Ga4Se3Te3 (Cm), neutral Se-on-Te antisite (site 2 of 3), 30-atom cell by DFT-HSE06 -> theoretical widest DOS gap near the Fermi level E_F 1.596 eV, theoretical E_gap (HOMO-LUMO) 1.596 eV
Ti3AuAl2 (Cmmm), (010) surface, 11.7 Å film by SevenNet-l3i5 (machine-learned potential) -> specific surface energy 1.43 J/m²
ZnSr₃N (#166), zinc-site aluminum (Al_Zn), substituted fraction x = 1/7 by PET-OMat-S (machine-learned potential) -> ΔE_sub -0.01 eV
NiGe (#129), (0 0 1) surface plane, film 9.6 angstroms in thickness by PET-OMat-S (machine-learned potential) -> specific surface energy 1.00 J/m²
Zr3TiN4 (I4/mmm), neutral Zr vacancy (site 1 of 2), 32-atom cell, from the pure elements by DFT-r2SCAN -> defect formation energy 3.16 eV
Cu₂ScSi (#63), silicon-site antimony (Sb_Si), substituted fraction x = 1/8 by DFT-PBEsol -> ΔE_sub 0.54 eV
Ga2Al2NP3 (Cm) by DFT-PBEsol (remark: doubtful: the gap is so narrow that the bands may be inverted) -> CBM effective mass 0.33 m_0
Ni₉Ge₂As (#123), germanium-site silicon (Si_Ge), substituted fraction x = 1/8 by DFT-PBEsol -> ΔE_sub -0.71 eV